First-principles data

r2SCAN+rVV10 predicts that the (11-22) surface of Hf5ZnSb3 in P63/mcm has a work function φ of 4.0 eV.

DFT-r2SCAN gives the (213) facet of YNi2B2C (yttrium nickel borocarbide) in I4/mmm (spin polarization neglected) a work function φ of 3.7 eV.